Calculated properties

| compound | space group | method | excess enthalpy over a mechanical mixture of P-3m1 LiHf2N3 and P-3m1 LiZr2N3 [meV/atom] |
|---|---|---|---|
| monoclinic Li2HfZr3N6 | Cm, #8 | DFT (r2SCAN) | 1.174 |
| monoclinic Li2Hf3ZrN6 | Cm, #8 | RPA@r²SCAN | 7.844 |